{"formula": "6-atom antimony nucleus on the graphene surface", "case": "energetically best arrangement flat on the substrate", "xc": "r2SCAN+rVV10", "remark": "the flat form isn't level", "minimum intra-cluster Sb-Sb bond length [Å]": 2.66, "shortest adsorbate–C(surface) distance [Å]": 3.59, "Σq_Bader over the cluster atoms [e]": 0.06, "net Hirshfeld spin moment of the cluster [Bohr magnetons]": 0.0, "E_adh (vs. isolated cluster at its as-adsorbed geometry, positive if bound) [eV]": 0.84}